formula & symmetry & theory & remark & net magnetic moment [μB/atom] \\
\hline
Ag$_{2}$InAlTe$_{4}$ & No. 82 & r2SCAN+rVV10 & - & 0.00 \\
Ba$_{2}$AgBi & No. 225 & r2SCAN meta-GGA & - & 0.00 \\
KBe$_{2}$F$_{5}$ & No. 157 & r2SCAN+rVV10 & - & 0.00 \\
ThFe$_{2}$Co$_{3}$ & No. 65 & r2SCAN meta-GGA & - & 1.49 \\
NaPbSbTe3 & Cm & r2SCAN+rVV10 & - & 0.00 \\
IrAsS & No. 29 & r2SCAN+rVV10 & - & 0.00 \\
ordered Rb$_{0.25}$Li$_{0.75}$Br & No. 31 & r2SCAN+rVV10 & - & 0.00 \\
(S$_{4}$N$_{4}$)(SF$_{2}$)$_{4}$ & No. 82 & r2SCAN+D4 & - & 0.00 \\
TiWNi$_{2}$Ir$_{4}$ & No. 38 & r2SCAN meta-GGA & - & 0.15 \\
Y$_{4}$Bi$_{2}$Te$_{3}$ & No. 166 & r2SCAN+rVV10 & - & 0.00 \\
BaRh$_{3}$Bi$_{2}$ & No. 191 & r2SCAN meta-GGA & - & 0.00 \\
KReI6 & P-1 & r2SCAN+rVV10 & the magnetic order is undecided & 0.25 \\
cubic RbPbBr$_{3}$ & No. 221 & r2SCAN+rVV10 & - & 0.00 \\
MgZn4Te5 & I-4 & r2SCAN+rVV10 & - & 0.00 \\
Ag$_{2}$Bi$_{6}$Te$_{5}$S$_{5}$ & No. 6 & DFT (PBE) & - & 0.00 \\
β-ZnP2 & P21/c & r2SCAN+rVV10 & - & 0.00 \\